First-principles data

compound  system  functional  remark  ZPL energy for hole capture by the +1 charge state [eV]  relaxation energy for hole capture in charge state +1 [eV]  average vibrational quantum for hole capture by a center of charge +1 [meV]  HR factor S, lower limit (h⁺ capture, charge state +1)  classical NMP hole-capture barrier (initial charge state +1) [eV]  free-to-bound emission peak (radiative hole capture, initial q = +1) [eV]
double perovskite Ba2MoO6Zn  O vacancy defect  r2SCAN with HSE06 band edges  further charges may be stable  2.77  0.85  69  12.4  1.08  1.92